Computed values

Compound; Symmetry; System; Functional; Remark; Average electron effective mass [m0]
Cd3ZnSe4; No. 156; +4.5% shear, axes [11-20] and [1-100]; WC; -; 0.07
SiGe3O8; C2; -1.6% biaxial strain in the (010) plane; PBE; -; 0.52
Hf3TiSe8; -; freestanding sheet, uniaxial strain εyy = -0.5%, y in-plane and ⊥ shortest lattice vector; GLLB-SC; -; 0.44
Zr2TiSiO8; No. 65; -3% [100] uniaxial strain; PBEsol; -; 1.61
Th2N2BrCl; No. 11; (001) plane strained biaxially by +3%, remaining dimensions unchanged; PBEsol; -; 0.74
In2TeSe; -; freestanding sheet, biaxially strained in plane by -1%; LDA; -; 0.38
GeSi2O6; No. 21; +1.5% [010] uniaxial strain; PBE; -; 0.54
alpha-Al2O3; -; (0001) plane strained biaxially by -3.6%, remaining dimensions unchanged; LAK; -; 0.41
Ge8SSe3Te4; No. 6; +0.8% [010] uniaxial strain; LDA; -; 0.24
Cs2TaNbO6; No. 25; (001) plane strained biaxially by -3.6%, remaining dimensions unchanged; PBE; doubtful; 0.54
Mg2SnSiN4; I-4; -0.8% uniaxial strain along [001]; PBE; -; 0.25
Y6ScInN8; No. 166; -; LDA (VWN); -; 0.27
Hf2Sn2SeS7; No. 1; +1.5% biaxial strain parallel to (001); GLLB-SC; -; 0.70
Cu2TiWO6; No. 146; -; PBE; -; 1.02
Cs2Pb2Cl3Br3; No. 115; -; PBE+D3; -; 0.22
PbB2GeO6; No. 148; -; PBEsol; -; 0.57